Calculated properties

Bi4Mg2PbSi in I-4
functional: r2SCAN meta-GGA
D(E) averaged from about 0.2 eV below to about 0.2 eV above EF: 0.046 states/eV per atom

VNi in P21/m
functional: HSE12s
D(E) averaged from about 0.2 eV below to about 0.2 eV above EF: 0.836 states/eV per atom
average Fermi velocity: 3.661 10⁵ m/s

IrMgMoRu in F-43m
functional: DFT (PBEsol)
D(E) averaged from about 0.2 eV below to about 0.2 eV above EF: 1.228 states/eV per atom
average Fermi velocity: 2.139 10⁵ m/s
C11: 227.1 GPa
C12: 243.1 GPa
C44: 99.70 GPa

AgW7 in C2/m
functional: HSE06 hybrid DFT
D(E) averaged from about 0.2 eV below to about 0.2 eV above EF: 0.335 states/eV per atom

ScW4Zr in F-43m
functional: DFT (PBEsol)
D(E) averaged from about 0.2 eV below to about 0.2 eV above EF: 0.659 states/eV per atom
Hill-averaged shear modulus GH: 82.91 GPa
aggregate Young's modulus Y (VRH): 220.1 GPa
C11: 303.1 GPa
C12: 166.6 GPa
C44: 94.41 GPa

1T-palladium diselenide, [0001] axis strained uniaxially by +2%
functional: DFT-LDA
D(E) averaged from about 0.2 eV below to about 0.2 eV above EF: 0.410 states/eV per atom
average Fermi velocity: 5.880 10⁵ m/s
E_strained − E_unstrained: 1.595 meV atom⁻¹
σ_uniaxial (tensile > 0): 1.330 GPa

Al4BaCaPd2 in Amm2
functional: DFT (PBEsol)
D(E) averaged from about 0.2 eV below to about 0.2 eV above EF: 0.397 states/eV per atom
Hill-averaged shear modulus GH: 32.21 GPa
aggregate Young's modulus Y (VRH): 80.55 GPa
isotropic Poisson ratio (VRH): 0.250
polycrystalline longitudinal elastic wave velocity vl: 4.506 km/s
isotropic aggregate VS: 2.600 km/s

GaPtZr in P63/mmc, [11-20] axis strained uniaxially by +1.5%
functional: DFT (PBEsol)
D(E) averaged from about 0.2 eV below to about 0.2 eV above EF: 0.518 states/eV per atom
σ_uniaxial (tensile > 0): 3.158 GPa

Al5Ru3 in Amm2, at the lattice parameters of Ag3Al5
functional: r2SCAN meta-GGA
D(E) averaged from about 0.2 eV below to about 0.2 eV above EF: 0.701 states/eV per atom

Mo2Ta3W in P4/mmm
functional: r2SCAN meta-GGA
D(E) averaged from about 0.2 eV below to about 0.2 eV above EF: 0.716 states/eV per atom

iron thiochromite in C2/m, 3 GPa
functional: HSE03
D(E) averaged from about 0.2 eV below to about 0.2 eV above EF: 0.263 states/eV per atom

Au2CuSn in R3m, biaxial ε∥ = -1%, (10-10) plane
functional: HSE06 hybrid DFT
D(E) averaged from about 0.2 eV below to about 0.2 eV above EF: 0.267 states/eV per atom
average Fermi velocity: 11.83 10⁵ m/s
half-trace of the in-plane stress tensor (compression negative): -0.644 GPa

Ge2Hf2NbTa in Immm, [001]–[010] shear strain: +1.5%
functional: HSEsol+SOC
D(E) averaged from about 0.2 eV below to about 0.2 eV above EF: 0.341 states/eV per atom

Mg2Pt in C2/c
functional: HSE06 hybrid DFT
D(E) averaged from about 0.2 eV below to about 0.2 eV above EF: 0.246 states/eV per atom

Ca2RhNiGe2 in P-4m2
functional: r²SCAN+rVV10
D(E) averaged from about 0.2 eV below to about 0.2 eV above EF: 0.856 states/eV per atom

AsGeHf in P4/nmm
functional: LDA (VWN)
D(E) averaged from about 0.2 eV below to about 0.2 eV above EF: 0.357 states/eV per atom

VAu in P4/nmm, on the lattice of TiAu
functional: AM05
D(E) averaged from about 0.2 eV below to about 0.2 eV above EF: 1.102 states/eV per atom
spin polarization near the Fermi level: 16.20 %
maximum spin magnetic moment on a single atom: 0.591 μB

Ge6ScZr2 in P6/mmm
functional: HSE06 hybrid DFT
D(E) averaged from about 0.2 eV below to about 0.2 eV above EF: 0.468 states/eV per atom

SiSnSrZn2 in I4mm
functional: HSE12s
D(E) averaged from about 0.2 eV below to about 0.2 eV above EF: 0.190 states/eV per atom

ordered PbGe0.25Sn0.75 in Cmm2
functional: DFT-LDA
D(E) averaged from about 0.2 eV below to about 0.2 eV above EF: 0.185 states/eV per atom

Hf4ZnSnN2 in P-6m2
functional: DFT (PBEsol)
D(E) averaged from about 0.2 eV below to about 0.2 eV above EF: 0.337 states/eV per atom
Hill-averaged shear modulus GH: 93.22 GPa
aggregate Young's modulus Y (VRH): 233.8 GPa
C11: 279.2 GPa
C12: 89.21 GPa
C13: 109.0 GPa

GeSiSnSr2 in Pm
functional: DFT (PBEsol)
D(E) averaged from about 0.2 eV below to about 0.2 eV above EF: 0.353 states/eV per atom
Hill-averaged shear modulus GH: 28.27 GPa
aggregate Young's modulus Y (VRH): 70.07 GPa
isotropic Poisson ratio (VRH): 0.239
polycrystalline longitudinal elastic wave velocity vl: 4.096 km/s
isotropic aggregate VS: 2.399 km/s

CNTi3W in Amm2
functional: r2SCAN meta-GGA
D(E) averaged from about 0.2 eV below to about 0.2 eV above EF: 0.496 states/eV per atom

AsGa3Sb2 in P3m1, 6 GPa
functional: GAM
D(E) averaged from about 0.2 eV below to about 0.2 eV above EF: 0.026 states/eV per atom

La2TaNb3Au4 in C222
functional: HSEsol+SOC
D(E) averaged from about 0.2 eV below to about 0.2 eV above EF: 0.989 states/eV per atom

As2BaSc2 in I4/mmm
functional: HSE06 hybrid DFT
D(E) averaged from about 0.2 eV below to about 0.2 eV above EF: 0.793 states/eV per atom
Hill-averaged shear modulus GH: 22.61 GPa
aggregate Young's modulus Y (VRH): 57.85 GPa
C11: 99.26 GPa
C12: 20.94 GPa
C13: 20.99 GPa

AgHfNb in P4/nmm
functional: HSE03
D(E) averaged from about 0.2 eV below to about 0.2 eV above EF: 0.680 states/eV per atom

FeMo3V4 in Fmmm
functional: HISS
D(E) averaged from about 0.2 eV below to about 0.2 eV above EF: 0.455 states/eV per atom

GePt2 in I4/mmm, at the lattice parameters of Pt2Si
functional: LAK
D(E) averaged from about 0.2 eV below to about 0.2 eV above EF: 0.237 states/eV per atom
average Fermi velocity: 11.21 10⁵ m/s

Ag3Pt in Pm-3m, 4 GPa
functional: WC
remark: doubtful
D(E) averaged from about 0.2 eV below to about 0.2 eV above EF: 0.296 states/eV per atom

Ca2NNiPt in P4/mmm
functional: r2SCAN meta-GGA
D(E) averaged from about 0.2 eV below to about 0.2 eV above EF: 0.378 states/eV per atom
Hill-averaged shear modulus GH: 50.58 GPa
aggregate Young's modulus Y (VRH): 128.8 GPa
C11: 153.8 GPa
C12: 40.45 GPa
C13: 48.85 GPa

HfNbS2Te2 in P3m1
functional: rVV10
D(E) averaged from about 0.2 eV below to about 0.2 eV above EF: 0.631 states/eV per atom